Simulation summary

formula & space group & case & method & remark & surface energy γ [J/m^2] & lab value \\
\hline
monoclinic Ti$_2$GeSi$_3$ & P2/c & (001) face, 4.3 Å slab & rev-vdW-DF2 & doubtful: it includes the strain energy of another functional's geometry & 1.89 & - \\
orthorhombic CoPt$_2$Al$_2$ & Imm2 & (010) face, 7.4 Å slab & DFT (PBE) & - & 1.69 & - \\
orthorhombic WMo & Cmmm & (010) face, 6.7 Å slab & EAM (force field) & - & 2.36 & - \\
trigonal GaInAsSb & P3m1 & (11$\bar{2}$0) face, 6.5 Å slab & DFT (PBE) & doubtful: it includes the strain energy of another functional's geometry & 0.42 & - \\
WMoSi4 & C2/m & (100) surface, 7.9 Å film & DFT (PBEsol) & doubtful: it includes the strain energy of another functional's geometry & 2.63 & - \\
B1 YbTe & - & (001) face, 15.6 Å slab & DFT (PBEsol) & - & 0.45 & - \\
IrPtGe2 & Pmn21 & (100) surface, 7.3 Å film & SCAN & doubtful: it includes the strain energy of another functional's geometry & 1.77 & - \\
cubic InAs & Pa$\bar{3}$ & (001) face, 11.1 Å slab & r2SCAN+D4 & doubtful: it includes the strain energy of another functional's geometry & 0.56 & InAs (F-43m): surface energy 0.43 J/m² (single crystal, (110) face, indentation) \\
BaHgO2 & R-3m & (11-20) surface, 8.4 Å film & PBEsol+D3(BJ) & - & 0.70 & - \\
hexagonal La$_2$O$_2$S & - & (11$\bar{2}$0) face, 8.0 Å slab & PBE+D3(BJ) & doubtful: it includes the strain energy of another functional's geometry & 1.15 & - \\
monoclinic NbW$_3$Ti$_2$C$_6$ & C2/m & (010) face, 9.2 Å slab & DFT (PBE) & doubtful: it includes the strain energy of another functional's geometry & 2.82 & - \\
PdNiGe2 & Pmc21 & (010) surface, 17.8 Å film & PET-OMat-S (machine-learned potential) & - & 1.25 & - \\